DFT results

[HSE06-D3//r2SCAN+rVV10] N2O on Si(100)-(2×1) with each dimer atom capped by a single H, coverage 0.85 per nm², reacted: split into N2 (unbound) and O (on Si), 1 N-O bond opened (remark: not checked against measurements; other products may be lower): reactive chemisorption energy, gas-phase reference (negative = exothermic) = -4.53 eV
[rev-vdW-DF2//r2SCAN+rVV10] butanal adsorbed on dried amorphous SiO2, with strained, exposed Si and 1.4 free OH per nm², coverage 0.69 per nm², reacted: its O on 1 Si, 1 of its C on 1 O, inserted into a surface bond, and in the surface 1 Si-O bond opened (remark: the same calculation in r2SCAN+rVV10 missed its lab check; one small patch, and a learned potential made the glass; the surface is metastable, as it has a lower form; other products may be lower): reactive chemisorption energy, gas-phase reference (negative = exothermic) = -2.20 eV
[ωB97M-V//r2SCAN+rVV10] acetylacetone (enol) adsorbed on hydroxylated monoclinic HfO2(-111), with 2.3 terminal OH and 2.3 bridging OH per nm², coverage 0.76 per nm², reacted: split into C5H7O2 (on Hf) and H (on O), 1 O-H bond opened (remark: not checked against measurements; other products may be lower): reactive chemisorption energy, gas-phase reference (negative = exothermic) = -2.15 eV